Relaxed structures from a DFT study of the reaction Co(CO)3(NO)* → Co(CO)3* + NO* on Co/Si-terminated CoSi(100) precovered with 5.1 CH3 per nm²

They can include metastable forms and reference structures, such as a clean host or a free molecule. Learned potentials proposed many of the starting structures, and made any amorphous part.

A slab (C6Co48H18Si48), relaxed in rev-vdW-DF2 with the first 48 atoms held:
120
Lattice="12.4992 0 0 -3.1248 9.3744 0 0 0 25" pbc="T T F"
Co 0 2.219 6
Co 6.25 2.219 6
Co 3.125 5.344 6
Co 9.374 5.344 6
Co 0 8.469 6
Co 6.25 8.469 6
Si 0.983 0 6.055
Si 7.232 0 6.055
Si 4.107 3.125 6.055
Si 10.357 3.125 6.055
Si 0.983 6.25 6.055
Si 7.232 6.25 6.055
Si 4.687 0.58 6.874
Si 10.937 0.58 6.874
Co 2.468 1.562 6.929
Co 8.718 1.562 6.929
Si 1.562 3.704 6.874
Si 7.812 3.704 6.874
Co -0.657 4.687 6.929
Co 5.593 4.687 6.929
Si -1.562 6.829 6.874
Si 4.687 6.829 6.874
Co 2.468 7.812 6.929
Co 8.718 7.812 6.929
Co 4.687 2.468 8.21
Co 10.937 2.468 8.21
Co 1.562 5.593 8.21
Co 7.812 5.593 8.21
Co -1.562 8.718 8.21
Co 4.687 8.718 8.21
Si 0.58 1.562 8.264
Si 6.829 1.562 8.264
Si 3.704 4.687 8.264
Si 9.954 4.687 8.264
Si 0.58 7.812 8.264
Si 6.829 7.812 8.264
Co 5.344 0 9.139
Co 11.594 0 9.139
Si 3.125 0.983 9.084
Si 9.374 0.983 9.084
Co 2.219 3.125 9.139
Co 8.469 3.125 9.139
Si 0 4.107 9.084
Si 6.25 4.107 9.084
Co -0.906 6.25 9.139
Co 5.344 6.25 9.139
Si 3.125 7.232 9.084
Si 9.374 7.232 9.084
Co 0.016 2.222 10.419
Co 6.267 2.217 10.411
Co 3.145 5.349 10.415
Co 9.393 5.358 10.413
Co 0.011 8.473 10.424
Co 6.267 8.48 10.405
Si 4.102 3.106 10.496
Si 10.36 3.125 10.476
Si 0.983 6.244 10.489
Si 7.238 6.257 10.474
Si -2.142 9.361 10.504
Si 4.106 9.372 10.503
Si 4.712 0.552 11.32
Si 10.929 0.568 11.322
Co 8.719 1.551 11.324
Si 1.592 3.675 11.319
Si 7.827 3.682 11.306
Co -0.636 4.646 11.337
Co 5.594 4.65 11.289
Si -1.557 6.809 11.337
Si 4.7 6.804 11.302
Co 2.494 1.507 11.362
Co 2.498 7.763 11.355
Co 8.731 7.787 11.352
Co 7.84 5.592 12.544
Co 4.747 2.475 12.592
Co 10.956 2.499 12.56
Co 1.609 5.593 12.562
Co -1.55 8.721 12.615
Co 4.757 8.713 12.587
Si 0.567 1.558 12.79
Si 9.94 4.688 12.781
Si 0.561 7.803 12.784
Si 6.865 7.779 12.793
Si 6.874 1.523 12.891
Si 3.714 4.677 12.881
Co 2.235 3.044 13.413
Si 6.348 4.051 13.415
Co -0.864 6.165 13.406
Co 5.377 6.168 13.391
Co 2.24 9.296 13.414
Co 8.475 9.317 13.421
Co 8.467 3.031 13.527
Si 3.252 0.915 13.606
Si 9.469 0.961 13.585
Si 0.13 4.038 13.58
Si 3.263 7.161 13.581
Si 9.497 7.175 13.738
H 11.431 0.022 15.191
C 10.351 0.419 15.233
H 2.248 2.755 15.221
H -0.829 5.894 15.209
H 2.261 8.997 15.206
C 2.67 1.681 15.28
C -0.442 4.809 15.257
C 2.653 7.909 15.255
C 8.288 3.136 15.526
C 9.043 6.832 15.576
H 1.835 7.339 15.717
H 1.871 1.099 15.761
H -1.248 4.253 15.756
H 9.295 5.795 15.84
H 7.969 6.977 15.762
H 6.659 9.011 15.758
H 10.445 1.324 15.85
H 3.542 1.782 15.944
H 9.321 3.173 15.912
H 7.763 4.039 15.869
H 0.442 4.879 15.908
H 3.514 7.98 15.936
H 7.786 2.256 15.958
H 9.618 7.512 16.226
